Calculated properties

According to r²SCAN, CrAl4C4 (P63/mmc) has a theoretical density of 3.42 g/cm³, a ΔE vs. competing phases of 127 meV/atom, a cohesive energy of 5.42 eV atom⁻¹ and a DOS at the Fermi level of 0.14 per eV per atom.
At the r2SCAN+rVV10 level, the nickel gallium sulfide NiGaS2 (I212121) shows a theoretical density of 4.50 g/cm³, a ΔE vs. competing phases of 52 meV/atom, a cohesive energy of 4.14 eV atom⁻¹ and a DOS at the Fermi level of 0.07 per eV per atom.
At the r²SCAN level, the potassium manganese tantalum oxide K3Mn4Ta3O17 (P3m1) shows a theoretical density of 6.36 g/cm³, a ΔE vs. competing phases of 32 meV/atom and a cohesive energy of 5.73 eV atom⁻¹.
At the r²SCAN level, the nickel boride Ni5B3 (C2) shows a theoretical density of 8.02 g/cm³, a ΔE vs. competing phases of 4 meV/atom, a cohesive energy of 5.51 eV atom⁻¹ and a DOS at the Fermi level of 0.50 per eV per atom.
At the r²SCAN level, the strontium yttrium tin nitride Sr2YSnN3 (P21/m) shows a theoretical density of 5.27 g/cm³, a ΔE vs. competing phases of 64 meV/atom and a cohesive energy of 4.62 eV atom⁻¹.
At the r2SCAN+U level, HfTi3O5 (P1) shows a theoretical density of 6.58 g/cm³ and a ΔE vs. competing phases of 142 meV/atom.
According to r2SCAN+U, AlVBO5 (P21/c) has a theoretical density of 3.32 g/cm³ and a ΔE vs. competing phases of 35 meV/atom.
At the r²SCAN level, Ti2O2(BO3) (Cmcm) shows a theoretical density of 3.74 g/cm³, a ΔE vs. competing phases of 88 meV/atom, a cohesive energy of 6.68 eV atom⁻¹ and a DOS at the Fermi level of 0.28 per eV per atom.
According to r2SCAN+rVV10, GeWO5 (Cc) has a theoretical density of 7.30 g/cm³, a ΔE vs. competing phases of 89 meV/atom, a cohesive energy of 5.87 eV atom⁻¹ and a DOS at the Fermi level of 0.06 per eV per atom.
At the r²SCAN level, the barium copper telluride Ba2CuTe3 (Cmcm) shows a theoretical density of 5.33 g/cm³, a ΔE vs. competing phases of 41 meV/atom, a cohesive energy of 3.87 eV atom⁻¹ and a DOS at the Fermi level of 0.17 per eV per atom.
At the r²SCAN level, the copper rhodium titanium oxide Cu2RhTiO6 (Pnnm) shows a theoretical density of 5.89 g/cm³, a ΔE vs. competing phases of 55 meV/atom and a cohesive energy of 5.03 eV atom⁻¹.
According to r²SCAN, the sodium iron iridium arsenide Na3Fe2IrAs3 (Pmmn) has a theoretical density of 5.93 g/cm³, a ΔE vs. competing phases of 57 meV/atom, a cohesive energy of 3.53 eV atom⁻¹ and a DOS at the Fermi level of 0.20 per eV per atom.
According to r²SCAN, hexagonal CoNiP (P-62m) has a theoretical density of 7.78 g/cm³, a cohesive energy of 4.68 eV atom⁻¹ and a DOS at the Fermi level of 0.411 per eV per atom.
At the r²SCAN level, CaTiVCoCu (Cmcm) shows a theoretical density of 4.45 g/cm³, a ΔE vs. competing phases of 161 meV/atom, a cohesive energy of 4.06 eV atom⁻¹ and a DOS at the Fermi level of 0.71 per eV per atom.
At the r2SCAN+D4 level, TeS2 (C2) shows a theoretical density of 3.85 g/cm³ and a ΔE vs. competing phases of 55 meV/atom.
At the r²SCAN level, HfV2Co (R3m) (no spin) shows a theoretical density of 9.85 g/cm³, a cohesive energy of 5.21 eV atom⁻¹ and a DOS at the Fermi level of 1.292 per eV per atom.
At the r2SCAN+rVV10 level, the nickel cobalt tin sulfide NiCoSnS4 (P21) shows a theoretical density of 4.88 g/cm³, a ΔE vs. competing phases of 43 meV/atom, a cohesive energy of 4.17 eV atom⁻¹ and a DOS at the Fermi level of 0.20 per eV per atom.
According to SCAN, Be3B14 (R3m) has a theoretical density of 2.47 g/cm³ and a DOS at the Fermi level of 0.14 per eV per atom.
At the r²SCAN level, the lanthanum cobalt carbide La3Co2C3 (Cm) shows a theoretical density of 6.59 g/cm³, a ΔE vs. competing phases of 108 meV/atom, a cohesive energy of 5.65 eV atom⁻¹ and a DOS at the Fermi level of 0.51 per eV per atom.
At the r²SCAN level, the lanthanum gold oxide LaAu3O6 (C2/c) shows a theoretical density of 9.40 g/cm³ and a cohesive energy of 4.26 eV atom⁻¹.
At the r2SCAN+rVV10 level, the lanthanum scandium niobium sulfide LaSc2NbS6 (P-1) shows a theoretical density of 3.71 g/cm³, a ΔE vs. competing phases of 152 meV/atom and a cohesive energy of 5.76 eV atom⁻¹.
According to r2SCAN+rVV10, the tungsten molybdenum oxide WMoO5 (P-1) has a theoretical density of 7.34 g/cm³, a ΔE vs. competing phases of 15 meV/atom, a cohesive energy of 6.33 eV atom⁻¹ and a DOS at the Fermi level of 0.10 per eV per atom.
According to r2SCAN+rVV10, the molybdenum antimonide MoSb (Pnma) has a theoretical density of 9.30 g/cm³, a cohesive energy of 4.27 eV atom⁻¹ and a DOS at the Fermi level of 0.504 per eV per atom.
At the r2SCAN+U level, the silver chromium vanadium oxide AgCrVO4 (Pmma) shows a theoretical density of 5.54 g/cm³ and a ΔE vs. competing phases of 71 meV/atom.